With HSE06, we obtain for chromium replacing cobalt (Cr(Co)) in C15 Co₂Ti (25% Cr substitution) a density of states within about 0.4 eV of the Fermi level of 0.625 states/eV per atom. Calculations on Mn₂WSi (space group Fm3̄m) with PBEsol yield a lowest optical phonon at the zone centre (negative if imaginary) of 195.5 cm⁻¹. With r²SCAN, we obtain for nitrogen replacing phosphorus (N(P)) (next to 2 Al and 2 B) in AlB₂P₂As (space group C2) (on 1 of 12 sublattice sites) a substitution energy of 0.4 eV. Calculations on a neutral germanium antisite on the indium site (Ge(In)) in InSr₅Ge₂ (space group Fmmm) (supercell size: 32 atoms, reference: pure elements) with r2SCAN+D3(BJ)-ATM yield a defect formation energy of -0.5 eV. With OFR2, we obtain for C substituting for O in Ti6O (space group C2/m) (1 in 4) a density of states within about 0.4 eV of the Fermi level of 0.866 states/eV per atom. With HSE06, we obtain for AuMgBa(101̄0) (space group P6̄2m) (film thickness 21.0 Å) a calculated band gap of 0.0 eV. Calculations on indium replacing gallium (In(Ga)) (4-fold site) in Ga₃Zn₄Sr₂Ge (space group C222) (on 1 of 9 sublattice sites) with r2SCAN+SOC yield a density of states within about 0.4 eV of the Fermi level of 0.335 states/eV per atom. Calculations on a slab model of the (110) surface of CdLi₂Sb (~7 Å thick, outermost Cd replaced by Tl) with HSE06 yield a density of states within about 0.2 eV of the Fermi level of 0.082 states/eV per atom. Experimentally, NbC0.5 (alloy, orthorhombic) has a band gap of 0 eV (a metal, no gap). With r²SCAN, we obtain for beta-niobium subcarbide a calculated band gap of 0.0 eV. With PBEsol, we obtain for arsenic replacing selenium (As(Se)) (site 2 of 2) in MgCa₂Se₃ (space group Immm) (on 1 of 15 sublattice sites) a substitution energy of 2.9 eV. Measurements on undoped SnTe (NaCl type, Fm-3m) find a band gap of 0.18 eV (at L). With HSE06, we obtain for Re substituting for Sn in rock-salt SnTe (space group Fm-3m) (1 in 16) (remark: doubtful) a calculated widest gap near the Fermi level of 0.553 eV, a calculated gap between filled and empty levels of 0.553 eV and a net spin moment of the cell of 1 μB. Calculations on a neutral selenium antisite on the sulfur site (Se(S)) (site 7 of 7) in Sn₃TaS₇Se (space group P3m1) (supercell size: 36 atoms, reference: pure elements) with rVV10 yield a defect formation energy of 0.4 eV. Calculations on iron replacing tin (Fe(Sn)) in SnRbCsI₆ (space group F4̄3m) (on 1 of 4 sublattice sites) with PBEsol+SOC yield a largest spin moment on one atom of 3.361 μB and a largest orbital moment on one atom, in size of 0.142 μB. Calculations on Ag₂Mg₂SrBa (space group Fmm2) with PBEsol yield a volume of 29 Å³ per atom. Calculations on Zr2C (space group R-3m) with SevenNet-l3i5 (machine-learned potential) yield an energy of formation of -0.7 eV per atom. With r²SCAN, we obtain for lead replacing gallium (Pb(Ga)) in GaRhMg₄ (space group I4/mcm) (on 1 of 4 sublattice sites) (remark: doubtful) a substitution energy of 0.6 eV.